DFT results

Crystal, Functional, Remark, Result
"a single Au adatom on hydroxylated α-Al2O3(0001), with 15.3 bridging OH per nm²", r2SCAN+rVV10, -, distance to the nearest H atom (at the easiest hop's saddle) 2.50 Å; height above the clean surface's outermost atom (at the easiest hop's saddle) 1.42 Å; Bader charge (at the easiest hop's saddle) -0.08 e; magnitude of its Hirshfeld spin moment (at the easiest hop's saddle) 0.81 μB
single Au adatom on diamond(111) passivated by one H per top-layer C atom, r2SCAN+rVV10, -, distance to the nearest H atom (at the easiest hop's saddle) 1.90 Å; height above the clean surface's outermost atom (at the easiest hop's saddle) 1.89 Å; Bader charge (at the easiest hop's saddle) -0.18 e; magnitude of its Hirshfeld spin moment (at the easiest hop's saddle) 0.70 μB
single antimony adatom on the hydrogen-terminated (111) surface of silicon (one hydrogen atom per top-layer atom), r2SCAN+rVV10, it has partly or wholly broken a bond of the surface, distance to the nearest H atom (at its lowest site) 1.72 Å; height above the clean surface's outermost atom (at its lowest site) 1.09 Å; Bader charge (at its lowest site) 0.31 e; magnitude of its Hirshfeld spin moment (at its lowest site) 0.83 μB